According to harmonic phonons in HSE06 (as a correction to r2SCAN's), Al2AsP (P-4m2, #115) has a vibrational zero-point energy (ZPE) with the HSE06 hybrid functional of 51.1 meV per atom and a maximum phonon frequency (HSE06) of 466 cm^-1.